{"compound": "Pt4Ti3Mg", "space_group": "#166", "system": "at the lattice parameters of MgTi3Co4", "method": "r2SCAN", "mean distance to the nearest neighbour [Å]": 2.501, "mean distance from the Pt site to its 14 nearest neighbours [Å]": 2.755}
{"compound": "ZnMgTe2O8", "space_group": "#3", "system": "at the lattice parameters of MgZnW2O8", "method": "PBEsol", "mean distance to the nearest neighbour [Å]": 1.923, "mean distance from the Te site to its 6 nearest neighbours [Å]": 1.958}
{"compound": "Hg4MgSeTe4", "space_group": "#160", "system": "at the lattice parameters of MgCd4SeTe4", "method": "r2SCAN", "mean distance to the nearest neighbour [Å]": 2.775, "mean distance from the Hg site to its 4 nearest neighbours [Å]": 2.802}
{"compound": "Ni2FeS4", "space_group": "#227", "system": "at the lattice parameters of FeCr2S4", "method": "PBEsol", "remark": "doubtful", "mean distance to the nearest neighbour [Å]": 2.281}
{"compound": "Ru2O3 (diruthenium trioxide)", "space_group": "#12", "system": "at the lattice parameters of V2O3", "method": "r2SCAN", "mean distance to the nearest neighbour [Å]": 1.918, "mean distance from the Ru site to its 6 nearest neighbours [Å]": 2.016}
{"compound": "SrZrF6 (strontium hexafluorozirconate)", "space_group": "#225", "system": "at the lattice parameters of SrTiF6", "method": "r2SCAN", "mean distance to the nearest neighbour [Å]": 2.025, "mean distance from the Zr site to its 6 nearest neighbours [Å]": 1.986}
{"compound": "WCrO6", "system": "sheet, on the lattice of WMoO6", "method": "r2SCAN", "mean distance to the nearest neighbour [Å]": 1.731, "height between the outermost atoms [Å]": 6.006, "mean distance from the Cr site to its 5 nearest neighbours [Å]": 1.855}
{"compound": "Fe7Pd", "space_group": "I4/mmm", "system": "on the lattice of Fe7Ni", "method": "PBEsol", "mean distance to the nearest neighbour [Å]": 2.402, "mean distance from the Pd site to its 8 nearest neighbours [Å]": 2.471}
{"compound": "Ag2GeS3", "space_group": "#9", "system": "+3% (001) biaxial strain, out-of-plane dimension fixed", "method": "PBEsol", "mean distance to the nearest neighbour [Å]": 2.345, "shortest distance from Ag to its first shell of neighbours [Å]": 2.510, "longest distance from Ag to its first shell of neighbours [Å]": 2.622}
{"compound": "Al6Pt5", "space_group": "#71", "system": "at the lattice parameters of Ni5Al6", "method": "r2SCAN", "mean distance to the nearest neighbour [Å]": 2.427, "mean distance from the Pt site to its first shell of neighbours [Å]": 2.616}
{"compound": "Ga5Zr3", "space_group": "#47", "system": "at the lattice parameters of Ti3Ga5", "method": "r2SCAN", "mean distance to the nearest neighbour [Å]": 2.711, "mean distance from the Zr site to its 12 nearest neighbours [Å]": 2.813}
{"compound": "VTaHfN3", "space_group": "#156", "system": "at the lattice parameters of HfTaNbN3", "method": "r2SCAN", "mean distance to the nearest neighbour [Å]": 2.204, "mean distance from the V site to its 6 nearest neighbours [Å]": 2.188}